BaVF6 (R-3m)
functional: revPBE0
theoretical band gap: 4.12 eV

Sn3Si7 (I-4m2), +3% uniaxial strain along [110]
functional: vdW-DF3-opt2
strain energy: 5.554 meV per atom
σ (uniaxial, tension positive): 2.529 GPa

HfSn2S5Se (Cm, #8), uniaxial [001] strain of -3%
functional: evGW0@PBEsol
theoretical min. direct gap: 1.729 eV

Ti3NbN (Pm-3m, #221)
functional: AM05
theoretical band gap: 0.00 eV

Co3Pt6Cu2Ni (C2/m, #12)
functional: PBEsol
density of states N(E) averaged over approximately EF ± 0.4 eV: 1.060 states/eV per atom
spin polarization near EF: -48.26 %
shear modulus (VRH average): 106.6 GPa
polycrystalline Young's modulus (Hill): 279.3 GPa
highest Gamma-point phonon wavenumber of the calculated cell: 252.7 cm-1
maximum local spin moment: 1.922 Bohr magnetons

Lu2Mn3NiGe4 (C222, #21)
functional: LDA
density of states N(E) averaged over approximately EF ± 0.2 eV: 0.649 states/eV per atom
spin polarization near EF: -8.30 %
maximum local spin moment: 1.920 Bohr magnetons

LaPdGe2Sn (I4mm, #107)
functional: r2SCAN
minimum optical phonon frequency ω_min at the Γ point (imaginary modes negative): 64.02 cm-1

TiNbAl (Imm2, #44)
functional: HSE06
density of states N(E) averaged over approximately EF ± 0.2 eV: 0.693 states/eV per atom
average vF: 3.763 10⁵ m/s